1. Sb2Te3, two-dimensional crystal: DFT-LDA electron affinity χ 4.46 eV
2. RuTiCl6, two-dimensional crystal: DFT (PBEsol) electron affinity χ 5.02 eV
3. As4P3Br3, two-dimensional crystal, uniaxial Δa/a0 = -2.4%, with a the shortest lattice vector: DFT (PBE) (remark: doubtful) electron affinity χ 4.36 eV
4. ordered W0.5Mo0.5SSe, two-dimensional crystal: DFT (PBEsol) electron affinity χ 4.03 eV
5. Ga3Se2S, two-dimensional crystal: DFT-LDA (remark: doubtful) electron affinity χ 4.10 eV
6. CrOBr, two-dimensional crystal, in the unit cell of CrOCl: hybrid DFT (HSE06) electron affinity χ 3.84 eV
7. SnSb2Te4, sheet, +1% biaxial strain in its plane: DFT (PBEsol) electron affinity χ 4.43 eV
8. SnSe, sheet, +1% biaxial strain in its plane: DFT (r2SCAN) (remark: doubtful: it relaxed to a cell whose proportions differ from the given one's by over 8%) electron affinity χ 3.23 eV